r2SCAN+rVV10 predicts that the reaction O-H* + SiH2Cl2 → O-SiH2Cl* + HCl (first ligand exchange) on Ge(100)-(2×1), with one OH and one H on each dimer, and every OH on the same side of the row (1.28 nm² cell) has a zero-point vibrational energy (ZPVE) correction to the barrier height, measured from the adsorbed state of -0.01 eV, a ZPE contribution to the saddle-point energy relative to the separated reactants of 0.04 eV, a zero-point energy correction to the adsorption energy before reaction of 0.04 eV and a difference in zero-point energy between the separated products and the separated reactants (products minus reactants) of -0.09 eV.

r2SCAN+rVV10 gives the reaction Mg(C5H5)2(g) → MgC5H5* + C5H5* (dissociative adsorption; MgC5H5 goes to the N atom and C5H5 to the In atom) at two top atoms that face each other across a trough (bare In and bare N) on clean InN (11-20) (1.40 nm² cell) (remark: the saddle may be that of another motion) a zero-point vibrational energy (ZPVE) correction to the barrier height, measured from the adsorbed state of -0.05 eV and a ZPE contribution to the saddle-point energy relative to the separated reactants of -0.05 eV.

r2SCAN+rVV10 predicts that the reaction O-Sb(OEt)2* + H2S → O-Sb(OEt)(SH)* + EtOH (co-reactant's ligand exchange; following O-H* + Sb(OEt)3 → O-Sb(OEt)2* + EtOH; the grafted Sb is bonded to one O of the surface) on OH-terminated α-cristobalite SiO2(101), 4.9 single SiOH/nm² (1.63 nm² cell) has a zero-point vibrational energy (ZPVE) correction to the barrier height, measured from the adsorbed state of -0.01 eV, a ZPE contribution to the saddle-point energy relative to the separated reactants of 0.05 eV, a zero-point energy correction to the adsorption energy before reaction of 0.06 eV and a difference in zero-point energy between the separated products and the separated reactants (products minus reactants) of 0.09 eV.

r2SCAN+rVV10 predicts that the etch step *Ga + *NH2 + HF(g) + H2O(g) → *Ga-F + H2O(g) + NH3(g) (HF turning NH2 into NH3, with H2O as the proton's relay) on GaN(0001) with 75% of the surface Ga atoms terminated by NH2 and 25% by NH3 (1.05 nm² cell) (remark: the polar slab has an unscreened field) has a zero-point correction to the activation barrier (from an intermediate) of 0.00 eV, a change in zero-point energy from the separated reactants to the transition state of 0.23 eV, a ΔZPE for co-adsorbing both reactant molecules prior to reaction of 0.18 eV and a reaction ZPE change, ΔZPE_rxn (separated products minus separated reactants) of 0.00 eV.

r2SCAN+rVV10 predicts that the reaction PH3(g) → PH2* + H* (dissociative adsorption; PH2 goes to the In atom and H to the As atom) at a threefold atom at the trench's edge and the dimer atom that it bears (bare In and bare As) on bare InAs(001)-β2(2×4) (2.96 nm² cell) has a zero-point vibrational energy (ZPVE) correction to the barrier height, measured from the adsorbed state of -0.10 eV, a ZPE contribution to the saddle-point energy relative to the separated reactants of -0.04 eV, a zero-point energy correction to the adsorption energy before reaction of 0.06 eV and a ZPE correction to the reaction energy, separated reactants → product of 0.02 eV.

r2SCAN+rVV10 gives the reaction O-Sn(OMe)3* + H2O → O-Sn(OH)(OMe)2* + MeOH (co-reactant's ligand exchange; following O-H* + Sn(OMe)4 → O-Sn(OMe)3* + MeOH; the grafted Sn is bonded to one O and one OH of the surface) on hydroxylated rutile SnO2(110), with 4.7 terminal OH and 4.7 bridging OH per nm² (1.29 nm² cell) (remark: sensitive to the slab's thickness; the starting surface has a lower form) a ΔZPE (adsorbed reactants → transition state) of -0.12 eV, a ΔE_ZPE of the TS, referenced to infinitely separated reactants of 0.01 eV, a zero-point energy correction to the adsorption energy before reaction of 0.13 eV and a ΔZPVE from isolated reactants to isolated products of 0.04 eV.

r2SCAN+rVV10 gives the reaction O-H* + O-Zr(NMe2)3* → (O)2Zr(NMe2)2* + HNMe2 (later ligand exchange; following O-H* + Zr(NMe2)4 → O-Zr(NMe2)3* + HNMe2; the grafted Zr is bonded to two O of the surface) on hydroxylated monoclinic HfO2(-111) surface with terminal and bridging OH densities of 2.3 and 2.3 nm⁻², respectively (1.31 nm² cell) a ZPE correction to the barrier of -0.09 eV.

r2SCAN+rVV10 gives the reaction MoCl5 → MoCl4* + Cl* (dissociative adsorption) on unpassivated Pt(111) surface (1.07 nm² cell) (remark: its electronic state is in doubt) a zero-point vibrational energy (ZPVE) correction to the barrier height, measured from the adsorbed state of -0.01 eV, a ZPE contribution to the saddle-point energy relative to the separated reactants of 0.01 eV, a zero-point energy correction to the adsorption energy before reaction of 0.02 eV and a ZPE correction to the reaction energy, separated reactants → product of 0.01 eV.